DFT results

Within HSE06 (relaxed in HSE06), hydrogen interstitial (H_i) in a-InGaZnO4 quenched at a rate of 3 K/ps (sample #2 (168 atoms), Fermi level at the CBM, relative to ½H2) (remark: a learned potential made the glass; not checked against measurements) is found to have a lowest defect formation energy over all sites, charge state +1 of -0.93 eV, a most-stable-site formation energy (charge -1, only hydridic H counted at -1) of 0.88 eV and a minimum E_form over sites (q = -1, hydroxyl next to 2 trapped electrons) of 0.45 eV.